Simulation summary

Compound	Space group	System	Method	Remark	Result	lab value
Co3CrS6	R-3	-	MACE-MPA-0 (machine-learned potential)	-	E_f -0.46 eV atom⁻¹	-
Pd4Cd3Al	I4/mmm	-	r2SCAN+rVV10	-	DOS near EF (about ±0.2 eV) 0.354 states/eV per atom	-
magnesium aluminium oxide spinel	-	-1.5% biaxial strain in the (110) plane	TASK	doubtful	hole effective mass mh* harmonically averaged over directions 1.590 mₑ	-
CrPd8	I4/mmm	spins alternating (110) planes	DFT (PBEsol)	-	density 11.63 g/cm³; ⟨dNN⟩ 2.688 Å	-
CuMnTi4	P4/mmm	-	DFT (PBEsol)	-	E_f -0.13 eV atom⁻¹	-
As3MnNi4Y2	P-4m2	-	DFT (PBEsol)	-	DOS near EF (about ±0.2 eV) 0.646 states/eV per atom; near-EF spin polarization 2.60 %; largest atomic spin magnetic moment 3.127 μB	-
Pd6AuCu2Sn3	Pmmm	-0.75% biaxial strain in the (010) plane	SevenNet-0 (machine-learned potential)	-	energy relative to the unstrained structure 0.743 meV atom⁻¹; mean in-plane normal stress in the tension-positive convention -0.990 GPa	-
monteponite (cadmium monoxide)	-	-3% uniaxial strain along [001]	optB88-vdW	-	DOS near EF (about ±0.2 eV) 0.176 states/eV per atom; Fermi-surface average of vF 2.213 10⁵ m/s; energy relative to the unstrained structure 5.749 meV atom⁻¹; σ_uniaxial (tensile > 0) -4.630 GPa	-
Al2Ru	Fm-3m	-	DFT (PBEsol)	-	DOS near EF (about ±0.2 eV) 0.412 states/eV per atom; Fermi-surface average of vF 7.607 10⁵ m/s; modulus of rigidity (Hill average) 42.23 GPa; polycrystalline Young's modulus (Hill) 114.7 GPa; C11 191.9 GPa; C12 106.2 GPa	-
Gd2InZn2	P4/mbm	on the lattice of Gd2Cu2In	HSE12s	-	net magnetization 3.07 μ_B/atom	-
MoAlO2	R-3m	at 12 GPa	mBEEF	-	mean atomic volume 10.4 Å³ per atom	-
C4Se6	P21/c	at 1 GPa	rVV10	-	mean atomic volume 21.1 Å³ per atom	-
CoH6Rb3	Fm-3m	-	hybrid DFT (HSE06)	-	calculated lowest direct bandgap 4.467 eV	-
Se4SnTe2Zn5	Pmm2	-	DFT (PBEsol)	-	calculated band gap 0.00 eV	-
MoRh6Sn	P4/mmm	+2% biaxial strain in the (001) plane	DFT (PBEsol)	-	mean atomic volume 14.7 Å³ per atom	-
CuLuO3	R-3c	-	hybrid DFT (HSE06)	-	calculated band gap 0.00 eV	-
Sr2PtAl	R3m	+1.2% biaxial strain in the (0001) plane	hybrid DFT (HSE06)	-	DOS near EF (about ±0.2 eV) 0.680 states/eV per atom; Fermi-surface average of vF 5.303 10⁵ m/s; energy relative to the unstrained structure 2.923 meV atom⁻¹; mean in-plane normal stress in the tension-positive convention 1.012 GPa	-
Ni2Pt5RhRu2	R-3m	-	SevenNet-l3i5 (machine-learned potential)	-	mean atomic volume 14.5 Å³ per atom	-
MgS2Zn	Pm	-	HSEsol	-	calculated band gap 3.63 eV	-
IrMo3PtTiW2	Pm	-	DFT (r2SCAN)	-	E_f -0.20 eV atom⁻¹	-
wurtzite indium monoarsenide	P63mc	+3% uniaxial strain along [0001]	DFT (r2SCAN)	-	lattice constant a 4.288 Å; unit-cell parameter c 7.296 Å; density 5.425 g/cm³; ⟨dNN⟩ 2.652 Å; smallest first-neighbour distance of arsenic 2.652 Å; largest As–ligand distance in the first coordination shell 2.695 Å	unstrained InAs (cubic, F-43m): density 5.667 g/cm³ (300 K); unstrained InAs (wurtzite, P63mc): a = 4.274 Å
Mo3NbSe6Te2	P3m1	-	DFT (r2SCAN)	-	DOS near EF (about ±0.4 eV) 0.263 states/eV per atom	-
Ga3Y	Pm-3m	-	hybrid DFT (HSE06)	-	E_f -0.56 eV atom⁻¹	-
CaIrLaZn	Amm2	-2.25% uniaxial strain along [001], other dimensions held	DFT (r2SCAN)	-	⟨dNN⟩ 2.816 Å; smallest first-neighbour distance of calcium 3.063 Å; largest Ca–ligand distance in the first coordination shell 3.196 Å	-
TiMoPd4	C2/m	-	DFT (PBEsol)	-	mean atomic volume 14.6 Å³ per atom	-
GePd2S6	C2/m	-	TM	-	hole effective mass mh* harmonically averaged over directions 1.131 mₑ; median energy of optical excitations 2.476 eV	-
Al4Cu3Pt	P4/mmm	-	revTPSS	doubtful: it includes the strain energy of another functional's geometry	E_f -0.37 eV atom⁻¹	-
Ge3Mg4Se5Te2	R3m	-3% biaxial strain in the (0001) plane, other dimensions held	hybrid DFT (HSE06)	-	calculated lowest direct bandgap 1.446 eV; energy relative to the unstrained structure 20.17 meV atom⁻¹; mean in-plane normal stress in the tension-positive convention -5.018 GPa	-
NbSn2S6	P-31m	-	vdW-DF2	-	calculated band gap 0.00 eV	-
CuGaSiTe4	I-4	-	DFT (PBEsol)	-	min. optical phonon freq. at Γ (imag. as negative) 57.97 cm-1	-
HKSe	P21/m	-	DFT (r2SCAN)	doubtful: it relaxed to a cell whose proportions differ from the given one's by over 8%	E_f -0.83 eV atom⁻¹	HKSe (R-3m): formation enthalpy -35.9 kcal/mol (298 K)
CrFeSi2	Fm-3m	-	OFR2	-	DOS near EF (about ±0.2 eV) 1.025 states/eV per atom; Fermi-surface average of vF 2.342 10⁵ m/s; near-EF spin polarization -74.68 %; largest atomic spin magnetic moment 1.082 μB	-